Computed values

r2SCAN run on MoN (space group Pnma), vacancy-mediated aluminum diffusion, on the Mo site, paired with a V_Mo, axes b < c < a (remark: a structure wasn't relaxed in its final electronic state) finished: QTAIM charge of Al in the ground-state configuration = 2.51 e, magnetic moment of the aluminum atom in the minimum-energy configuration = 0.0 μ_B, ground-state relaxation volume = -7.6 Å³, d_min(Al-N) in the lowest-energy configuration = 2.01 Å
r²SCAN on r²SCAN+rVV10 geometries run on bare (110) face of RuAl, surface Al atom (bonded to 6 Ru and 4 Al, and to Al of the adsorbate; 0.1 Å below the adsorbate-free surface's top heavy atom) beside intact adsorbed AlMe3, at a coverage of 1.00/nm² finished: atoms-in-molecules (AIM) charge on Al in the ground state = 1.78 e, final-state Bader charge of Al, including the core-hole charge = 0.17 e
r2SCAN run on Al interstitial in a-SiOCN with 11% H, charge +2 e, most stable site in each amorphous cell, cell-averaged (remark: the glass is a bond-switching model; charge or spin leaves the guest in some cells) finished: net Bader charge of Al = 2.33 e, total spin moment M_tot = 1 μ_B
r2SCAN run on corundum (Al2O3), hydrogen–hydrogen defect pair (H(i)–H(i)), charge 0, atom: Al with 6 O at 1.90 to 1.96 Å, 2.0 Å from the defect finished: QTAIM atomic charge of Al in the ground state = 2.52 e, defect-induced change in the Bader charge on aluminum = 0.01 e
r²SCAN on r²SCAN+rVV10 geometries run on uncovered (111) face of CoSi2 with a terminal silicon–cobalt–silicon trilayer, Al atom (bonded to 3 C, and to Si and Co of the surface) of intact adsorbed AlMe3, at a coverage of 0.91/nm² (remark: at best metastable, as a reacted form is lower) finished: atoms-in-molecules (AIM) charge on Al in the ground state = 2.21 e, final-state Bader charge of Al, including the core-hole charge = 1.74 e, ΔN_Bader of the adsorbate (core-hole state minus ground state, overestimates charge transfer) = 1.05
r2SCAN run on NbN (space group P-6m2), aluminum interstitial migration finished: Bader atomic charge of aluminum in the transition-state configuration = 1.84 e, m_Al at the TS = 0.0 μ_B, relaxation volume at the saddle point = 22.1 Å³, d_min(Al-N) at the TS = 1.77 Å, d_min(Al-Nb) at the TS = 2.28 Å
r2SCAN run on α-quartz SiO2 (space group P3221), aluminum–carbon defect pair (Al(Si)–C(O)), charge +3, atom: Al with 4 O at 1.67 to 1.94 Å and 1 Si at 2.63 Å, part of the defect finished: QTAIM atomic charge of Al in the ground state = 2.49 e
r²SCAN (VASP) run on SiC (space group P63mc), Al_Si at a single Shockley stacking fault (1SSF) of type (3,1) on (0001), 4H polytype, Zhdanov symbol read towards the Si-terminated face, charge state q = -1 finished: Bader charge on Al at the site closest to the fault plane = 2.3 e, minimum Al–C separation for the site nearest the fault plane = 1.969 Å, off-center displacement of Al at the site closest to the fault plane = 0.00 Å, Bader charge of Al far from the fault = 2.3 e, d_min(Al–C) far from the fault = 1.971 Å, off-center displacement of Al far from the fault = 0.00 Å
r²SCAN on r²SCAN+rVV10 geometries run on bare (110) face of NiAl, surface Al atom (bonded to 6 Ni and 3 Al, and to O of the adsorbate; 0.2 Å above the adsorbate-free surface's top heavy atom) beside intact adsorbed Ti(OMe)4, at a coverage of 1.08/nm² finished: atoms-in-molecules (AIM) charge on Al in the ground state = 1.86 e, final-state Bader charge of Al, including the core-hole charge = 0.54 e
r²SCAN on r²SCAN+rVV10 geometries run on AlN(0001) with a 3:4 ratio of adsorbed F to top-layer Al, Al atom (in AlCl2; bonded to 2 Cl, and to 2 F of the surface) of reacted AlCl3 (split into AlCl2 (on Al and F) and Cl (on Al)), at a coverage of 1.00/nm² (remark: the slab has an unscreened polarization field; other products may be lower) finished: atoms-in-molecules (AIM) charge on Al in the ground state = 2.46 e, final-state Bader charge of Al, including the core-hole charge = 2.78 e, ΔN_Bader of the adsorbate (core-hole state minus ground state, overestimates charge transfer) = 0.21
r²SCAN on r²SCAN+rVV10 geometries run on clean Al(111) surface, surface Al atom (bonded to 9 Al, and to O of the adsorbate; level with the adsorbate-free surface's top heavy atom; one of 3 alike) beside intact adsorbed OH, at a coverage of 0.91/nm² finished: atoms-in-molecules (AIM) charge on Al in the ground state = 0.32 e, final-state Bader charge of Al, including the core-hole charge = -0.95 e
r2SCAN run on β-Si3N4, aluminum–vacancy defect pair (Al(Si)–V(N)), charge 0, on the N site with 3 Si at 1.73 Å, atom: Al with 3 N at 1.81 Å, part of the defect (remark: the vacancy's electrons may be shared out unevenly) finished: QTAIM atomic charge of Al in the ground state = 2.34 e
r2SCAN run on interstitial Al in amorphous Ti42Si8N50, optimized from starting points in the largest free-volume pockets, avg. over sites (remark: a learned potential made the glass) finished: Al Bader charge in the transition state for the lowest-barrier migration hop = 2.07 e, volume assigned to aluminum by Bader partitioning at the transition state of the lowest-activation-energy hop = 6.6 Å³, magnetic moment of Al at the saddle point of the jump with the lowest migration barrier = 0.0 μ_B, distance from Al to its nearest atom at the easiest hop's saddle = 1.84 Å
r2SCAN run on Ir (space group Fm-3m), aluminum at a substitutional site (Al(Ir)), 108 atoms in the defect-free supercell finished: Al Bader charge = 2.24 e, minimum Al-Ir distance = 2.71 Å, off-center displacement of Al = 0.00 Å, coordination number of Al = 12, relaxation volume ΔV_rel = -0.8 Å³, isotropic part of the elastic dipole tensor = -2.0 eV
r2SCAN run on interstitial Al in amorphous Al3O3N, charge state +3, averaged over cells (remark: a learned potential made the glass) finished: atoms-in-molecules charge of Al at the migration TS = 2.55 e, total magnetic moment at the transition state of migration = 0 μ_B, minimum Al–neighbour separation at the saddle point of the migration path = 1.71 Å, deformation energy of the glass at the diffusion transition state = 6.94 eV
r2SCAN run on diamond-cubic Ge, aluminum–fluorine defect pair (Al(Ge)–F(i)), at the measured lattice, charge -2, atom: Al with 1 F at 1.80 Å and 4 Ge at 2.45 to 2.58 Å, part of the defect finished: QTAIM atomic charge of Al in the ground state = 2.03 e
r2SCAN run on excess Al atom dissolved in fluorosilicate glass (SiOF) at 7% F, charge +1 e, most stable site in each amorphous cell, cell-averaged (remark: the glass is a bond-switching model) finished: net Bader charge of Al = 2.54 e, total spin moment M_tot = 0 μ_B
r2SCAN run on Ru(0001)/amorphous Al2O3/Ru(0001) stack, Al atom (bonded to 3 O at 1.74 to 1.86 Å and 3 Ru at 2.60 to 2.73 Å; 2.1 Å into the amorphous Al2O3 from the electrode's outer plane) in a stack (remark: one small model of the interface; the stack has a lower, rebuilt form) finished: aluminum net charge from Bader partitioning of the ground-state density = 2.30 e, increase in electron population on the core-hole atom from states within about 1 eV of the Fermi energy = 0.04
r2SCAN run on InGaZnO4 (space group P2/m), Al on Ga's site next to a vacancy of O, Ga and Zn ordered in rows, charge 0, on the O site with 2 Ga at 1.88 to 2.15 Å and 2 Zn at 1.97 Å, atom: Al with 4 O at 1.76 to 1.78 Å, part of the defect (remark: the vacancy's electrons may be shared out unevenly) finished: QTAIM atomic charge of Al in the ground state = 2.48 e
r2SCAN run on MoP (space group P-6m2), Al migration by the vacancy mechanism, on P's site, paired with a vacancy of P finished: Bader atomic charge of aluminum in the transition-state configuration = 1.53 e, m_Al at the TS = 0.0 μ_B, relaxation volume at the saddle point = 0.0 Å³, d_min(Al-Mo) at the TS = 2.53 Å, d_min(Al-P) at the TS = 3.08 Å
r2SCAN run on Ru (space group P63/mmc), aluminum at a substitutional site (Al(Ru)) finished: Al Bader charge = 2.06 e, Al site moment, m(Al) = 0.0 μ_B, relaxation volume ΔV_rel = 0.6 Å³, minimum Al-Ru distance = 2.66 Å
r2SCAN run on rhombohedral LaAlO3 (space group R-3c), F on O's site, charge +1 finished: mean QTAIM charge q(Al) of 2 atoms 2.0 Å from the centre of the defect = 2.52 e, Bader partial charge q on one lanthanum atom lying 2.6 Å from the defect center = 2.17 e, mean QTAIM charge q(O) of 4 atoms 2.6 Å from the centre of the defect = -1.56 e, mean QTAIM charge q(O) of 4 atoms 2.7 Å from the centre of the defect = -1.56 e, Bader partial charge q on one lanthanum atom lying 2.7 Å from the defect center = 2.16 e, Bader partial charge q on one lanthanum atom lying 2.8 Å from the defect center = 2.16 e
r2SCAN run on an extra Al atom in amorphous silicon oxycarbide with 9% C and no H, charge 0, mean over cells (remark: the glass is a bond-switching model; charge or spin leaves the guest in some cells) finished: atoms-in-molecules charge of Al at the migration TS = 1.04 e, total magnetic moment at the transition state of migration = 1 μ_B, minimum Al–neighbour separation at the saddle point of the migration path = 1.99 Å, deformation energy of the glass at the diffusion transition state = 3.78 eV
r²SCAN on r²SCAN+rVV10 geometries run on clean (010)-oriented NiSi surface (Pnma convention, b shorter than a and c), Al atom (bonded to 3 H and N, and to 2 Ni and Si of the surface) of intact adsorbed AlH3(NMe3), at a coverage of 0.89/nm² (remark: the thin slab distorts; the surface is metastable, as it has a lower form; at best metastable, as a reacted form is lower) finished: atoms-in-molecules (AIM) charge on Al in the ground state = 2.20 e, final-state Bader charge of Al, including the core-hole charge = 1.62 e, ΔN_Bader of the adsorbate (core-hole state minus ground state, overestimates charge transfer) = 1.12